Calculated properties

We ran r2SCAN molecular dynamics on one impact of a neutral 50 eV Ar atom on SiO2(101) (α-cristobalite) with a surface F density of 4.9 nm⁻² (normally incident, aimed 0.67 Å from F at height 0.9 Å and 1.21 Å from Si at depth 0.6 Å, substrate temperature 0 K, depths relative to the highest substrate atom, negative above it) (remark: one trajectory, not a mean) and found that its kinetic energy carried by the projectile 0.8 fs into the trajectory is 50.00 eV, its kinetic energy carried by the projectile 5 fs into the trajectory is 49.85 eV, its kinetic energy carried by the projectile 9.2 fs into the trajectory is 48.18 eV, its kinetic energy carried by the projectile 13.4 fs into the trajectory is 38.03 eV, its kinetic energy carried by the projectile 16.1 fs into the trajectory is 27.37 eV and its kinetic energy carried by the projectile 19.2 fs into the trajectory is 20.39 eV.